{"compound": "BaAg2Al", "space_group": "Cmcm", "method": "r2SCAN", "formation energy [eV/atom]": -0.21}
{"compound": "YPtPdIn", "space_group": "P63mc", "method": "MACE-MPA-0 (machine-learned potential)", "formation energy [eV/atom]": -0.91}
{"compound": "AuAg", "space_group": "R-3m", "method": "r2SCAN", "formation energy [eV/atom]": -0.06, "measured": "Ag0.5Au0.5 (alloy, Fm-3m): formation enthalpy -0.95 kcal/mol (solid solution)"}
{"compound": "Ta4CoNi", "space_group": "Cmme", "system": "1 + 1 superlattice", "method": "LDA", "remark": "doubtful: it includes the strain energy of another functional's geometry", "formation energy [eV/atom]": -0.26}
{"compound": "LaRhBC", "space_group": "P4/nmm", "method": "rev-vdW-DF2", "formation energy [eV/atom]": -0.47}
{"compound": "Sc3CuPt", "space_group": "P2/c", "system": "superlattice with a 2 + 2 repeat", "method": "PBEsol", "formation energy [eV/atom]": -0.56}
{"compound": "CuAl2-type Cr2B", "method": "optB88-vdW", "remark": "doubtful: it includes the strain energy of another functional's geometry", "formation energy [eV/atom]": -0.32}
{"compound": "HfCoB3", "space_group": "Cmcm", "method": "r2SCAN", "formation energy [eV/atom]": -0.67}